Simulation summary

- hydrogen-passivated Si(100)-2×1 surface with a single H on every dimer atom, N atom (in C3CoNO4; bonded to O and Co, and to Si of the surface) of reacted Co(CO)3(NO) (inserted into a surface Si-Si bond), surface coverage 0.85 nm⁻²: HSE06 ΔSCF on r2SCAN+rVV10 geometries (remark: its lab check passed, but had no case like this; other products may be lower; less sure, as electrons probably drifted into a level that the hole pulls down) N 1s core-level binding energy (CLBE, from the surface's pre-adsorption vacuum level, aligned to one measured peak) 403.23 eV
- gas-phase dissociation GaMe3(NH3) → GaMe2(NH3) + CH3: PBE0-D3(BJ)//ωB97X-D3(BJ) (remark: not checked against measurements) bond dissociation energy (BDE) at 0 K 3.23 eV
- zinc-blende Si0.5Ge0.5, Si-site vacancy, an ordered alloy, charge +1, spin 1/2, about C3v symmetry, nucleus: Si with 4 Ge at 2.40 to 2.41 Å, 6.11 Å from the atom with the most spin, mean of 3 alike: r2SCAN on HSE06 geometries (remark: sensitive to the k-mesh) Voronoi atomic spin population ρ 0.018 electrons
- the gas-phase reaction Sn(OMe)4 + NH3 → Sn(NH2)(OMe)3 + MeOH: r2SCAN-D4//PBE0-D3(BJ) (remark: not checked against measurements; the saddle lies below the separated products; the reactants first form a complex; the barrier from the reactants' complex may be much higher) enthalpy of activation, ΔH‡, at T = 298 K for a single step, with separated reactants as the zero of enthalpy -13.4 kJ/mol